{"compound": "TaRu2Co", "space_group": "P4/mmm", "method": "DFT (r2SCAN)", "density of states within about 0.2 eV of the Fermi level [states/eV per atom]": 1.029, "mean Fermi velocity [10⁵ m/s]": 4.091, "Drude plasma energy (mean over directions) [eV]": 6.479, "Drude plasma energy (in the basal plane) [eV]": 6.480, "Drude plasma energy (along c) [eV]": 6.479, "resistivity times mean free path, ρλ (mean over directions) [10⁻¹⁶ Ω m²]": 5.924}
{"compound": "Cd3SnTe4", "space_group": "R-3m", "system": "same cell size and shape as Pb3SnTe4", "method": "DFT (r2SCAN)", "density of states within about 0.2 eV of the Fermi level [states/eV per atom]": 0.183}
{"compound": "zirconium monogermanide (ZrGe)", "space_group": "Fm-3m", "method": "OFR2", "density of states within about 0.2 eV of the Fermi level [states/eV per atom]": 0.234, "mean Fermi velocity [10⁵ m/s]": 4.814}
{"compound": "MgV4InN2", "space_group": "P-6m2", "method": "DFT (PBEsol)", "density of states within about 0.2 eV of the Fermi level [states/eV per atom]": 0.737, "shear modulus (Hill average) [GPa]": 97.62, "Young's modulus (Hill average) [GPa]": 239.3, "elastic constant C11 [GPa]": 287.4, "elastic constant C12 [GPa]": 64.70, "elastic constant C13 [GPa]": 85.73}
{"compound": "antiperovskite Lu3AlC", "method": "DFT (PBEsol)", "density of states within about 0.2 eV of the Fermi level [states/eV per atom]": 0.217}
{"compound": "In5N4P", "space_group": "R3m", "method": "DFT (PBEsol)", "density of states within about 0.2 eV of the Fermi level [states/eV per atom]": 0.062}
{"compound": "HfSiC2", "space_group": "Pmn21", "method": "BEEF-vdW", "density of states within about 0.2 eV of the Fermi level [states/eV per atom]": 0.166}
{"compound": "TiW2RuN2", "space_group": "Imm2", "method": "HISS", "density of states within about 0.2 eV of the Fermi level [states/eV per atom]": 0.149}
{"compound": "TaAgPtZn", "space_group": "I-4m2", "method": "vdW-DF", "density of states within about 0.2 eV of the Fermi level [states/eV per atom]": 0.369, "mean Fermi velocity [10⁵ m/s]": 3.005}
{"compound": "In2AlP2As", "space_group": "P-3m1", "method": "DFT (r2SCAN)", "density of states within about 0.2 eV of the Fermi level [states/eV per atom]": 0.404}
{"compound": "LaCu4In2", "space_group": "I4/mmm", "system": "same cell size and shape as LaPd4In2", "method": "hybrid DFT (HSE06)", "density of states within about 0.2 eV of the Fermi level [states/eV per atom]": 0.292}
{"compound": "Sc2ZnAl", "space_group": "P4/mmm", "system": "+3% biaxial strain in the (110) plane, other dimensions held", "method": "DFT (r2SCAN)", "density of states within about 0.2 eV of the Fermi level [states/eV per atom]": 0.607, "mean Fermi velocity [10⁵ m/s]": 3.809, "energy relative to the unstrained cell [meV/atom]": 20.78, "mean in-plane stress, positive in tension [GPa]": 5.422}
{"compound": "IrRhZnAl", "space_group": "F-43m", "system": "(110)-plane biaxial strain: -2.4%", "method": "OFR2", "density of states within about 0.2 eV of the Fermi level [states/eV per atom]": 0.242, "mean Fermi velocity [10⁵ m/s]": 9.248, "energy relative to the unstrained cell [meV/atom]": 23.35, "mean in-plane stress, positive in tension [GPa]": -11.85}
{"compound": "ordered Ba0.5Sr0.5NiRuGe2", "space_group": "C222", "method": "DFT (PBEsol)", "density of states within about 0.2 eV of the Fermi level [states/eV per atom]": 0.402, "shear modulus (Hill average) [GPa]": 46.67, "Young's modulus (Hill average) [GPa]": 116.0, "Poisson's ratio (Hill average)": 0.243, "longitudinal speed of sound in a polycrystal [km/s]": 4.335, "transverse speed of sound in a polycrystal [km/s]": 2.526}
{"compound": "Pd2CuIn", "space_group": "P4/mmm", "method": "DFT (r2SCAN)", "density of states within about 0.2 eV of the Fermi level [states/eV per atom]": 0.214, "mean Fermi velocity [10⁵ m/s]": 6.696, "Drude plasma energy (mean over directions) [eV]": 5.061, "Drude plasma energy (in the basal plane) [eV]": 4.421, "Drude plasma energy (along c) [eV]": 6.146, "resistivity times mean free path, ρλ (mean over directions) [10⁻¹⁶ Ω m²]": 17.13}
{"compound": "Co2NiGe3", "space_group": "C2/m", "method": "rVV10", "density of states within about 0.2 eV of the Fermi level [states/eV per atom]": 0.601}
{"compound": "Mo6PtRh", "space_group": "Pm-3", "method": "BEEF-vdW", "density of states within about 0.2 eV of the Fermi level [states/eV per atom]": 1.265}
{"compound": "IrPtNiSi3", "space_group": "R3m", "method": "optB88-vdW", "density of states within about 0.2 eV of the Fermi level [states/eV per atom]": 0.482}
{"compound": "Sc2AsSe", "space_group": "P63/mmc", "system": "on the lattice of Sc2AsTe", "method": "HISS", "density of states within about 0.2 eV of the Fermi level [states/eV per atom]": 0.461}
{"compound": "V2GeO", "space_group": "R3m", "method": "DFT (PBEsol)", "density of states within about 0.2 eV of the Fermi level [states/eV per atom]": 1.083, "mean Fermi velocity [10⁵ m/s]": 1.699}
{"compound": "PtIn2", "space_group": "I4/mcm", "method": "optB88-vdW", "remark": "doubtful", "density of states within about 0.2 eV of the Fermi level [states/eV per atom]": 0.372}
{"compound": "BaZnSn", "space_group": "P6_3/mmc", "method": "DFT (r2SCAN)", "density of states within about 0.2 eV of the Fermi level [states/eV per atom]": 0.195, "Drude plasma energy (mean over directions) [eV]": 1.525, "Drude plasma energy (in the basal plane) [eV]": 1.761, "Drude plasma energy (along c) [eV]": 0.879, "resistivity times mean free path, ρλ (mean over directions) [10⁻¹⁶ Ω m²]": 100.7, "resistivity times mean free path, ρλ (in the basal plane) [10⁻¹⁶ Ω m²]": 80.97}
{"compound": "Zr2Cu2GeSiSb2", "space_group": "P-4m2", "system": "on the lattice of Zr2Cu2GeSiAs2", "method": "hybrid DFT (HSE06)", "density of states within about 0.2 eV of the Fermi level [states/eV per atom]": 0.129}
{"compound": "L12 PtNi3", "space_group": "Pm-3m", "method": "hybrid DFT (HSE06)", "density of states within about 0.2 eV of the Fermi level [states/eV per atom]": 0.424, "spin polarisation near the Fermi level [%]": -30.72, "largest spin moment on one atom [μB]": 0.968}
{"compound": "cubic lanthanum iron oxide", "method": "AM05", "density of states within about 0.2 eV of the Fermi level [states/eV per atom]": 0.477, "spin polarisation near the Fermi level [%]": -54.55, "largest spin moment on one atom [μB]": 2.795, "experimental value": "LaFeO3 (orthorhombic perovskite, Pnma): ordered moment = 4.4 μB (for Fe, neutron diffraction)"}
{"compound": "AgH", "space_group": "P63/mmc", "method": "DFT (r2SCAN)", "density of states within about 0.2 eV of the Fermi level [states/eV per atom]": 0.122}
{"compound": "ZrTiMoPd", "space_group": "F-43m", "system": "same cell size and shape as ZrTiMoCu", "method": "rev-vdW-DF2", "density of states within about 0.2 eV of the Fermi level [states/eV per atom]": 0.505, "mean Fermi velocity [10⁵ m/s]": 3.810}
{"compound": "Ir2Ag3", "space_group": "R-3m", "method": "hybrid DFT (HSE06)", "density of states within about 0.2 eV of the Fermi level [states/eV per atom]": 0.573, "shear modulus (Hill average) [GPa]": 67.52, "Young's modulus (Hill average) [GPa]": 180.6, "elastic constant C11 [GPa]": 363.0, "elastic constant C12 [GPa]": 151.4, "elastic constant C13 [GPa]": 102.0}
{"compound": "Ag2CuPbTe4", "space_group": "I-42m", "method": "DFT (r2SCAN)", "density of states within about 0.2 eV of the Fermi level [states/eV per atom]": 0.518}
{"compound": "Sc3S2", "space_group": "R-3m", "system": "applied [11-20]–[0001] shear of +2.25%", "method": "AM05", "density of states within about 0.2 eV of the Fermi level [states/eV per atom]": 0.964}
{"compound": "HfZr2", "space_group": "P6/mmm", "method": "DFT (r2SCAN)", "density of states within about 0.2 eV of the Fermi level [states/eV per atom]": 0.701, "mean Fermi velocity [10⁵ m/s]": 3.728, "Drude plasma energy (mean over directions) [eV]": 3.822, "Drude plasma energy (in the basal plane) [eV]": 3.692, "Drude plasma energy (along c) [eV]": 4.068, "resistivity times mean free path, ρλ (mean over directions) [10⁻¹⁶ Ω m²]": 15.25}
{"compound": "MoNi4", "space_group": "I4/m", "method": "SCAN+rVV10", "density of states within about 0.2 eV of the Fermi level [states/eV per atom]": 0.945}